Formula; Case; Functional; Remark; Lower bound of the atomic layer deposition temperature window, scanned over 50–400 °C [°C]
CpRh(C2H4)2/purge/O2/purge sequence for thermal Rh ALD on Rh(211); doses: 10 Pa for 2 s then 100 Pa for 10 s, with 5 s purges; a mean-field microkinetic model on RPBE//rev-vdW-DF2 (worse than guessing on published processes); "this model missed its lab check; every site acts as a step edge in the model; the precursor already loosens a ligand as it lands; the model has no sink for the precursor's carbon, so any that stays limits growth; saturation is unsure, as dense layers rebuild the surface"; 175
thermal ALD of Ru on Ru(0001) using Ru(TMM)(p-cymene) followed by HCOOH; doses: 10 Pa for 2 s then 100 Pa for 10 s, with 5 s purges, cymene: p-cymene, tmm: trimethylenemethane; a mean-field microkinetic model on optB88-vdW//rev-vdW-DF2 (worse than guessing on published processes); "this model missed its lab check; the model has no sink for the precursor's carbon, so any that stays limits growth"; 375
Mo(acac)3–O2–H2 thermal ALD process for Mo on Mo(110); doses: 10 Pa for 2 s then 100 Pa for 10 s then 100 Pa for 10 s, with 5 s purges, acac: acetylacetonate; a mean-field microkinetic model on RPBE//rev-vdW-DF2 (worse than guessing on published processes); "this model missed its lab check; the precursor already loosens a ligand as it lands; the model has no sink for the precursor's carbon, so any that stays limits growth; saturation is unsure, as dense layers rebuild the surface"; 325
IrF6/H2 thermal ALD process for Ir on Ir(211); doses: 10 Pa for 2 s then 100 Pa for 10 s, with 5 s purges; a mean-field microkinetic model on optB88-vdW//rev-vdW-DF2 (worse than guessing on published processes); "this model missed its lab check; every site acts as a step edge in the model; near this end, the outcome rests on a by-product's vapour pressure, which is very unsure"; 50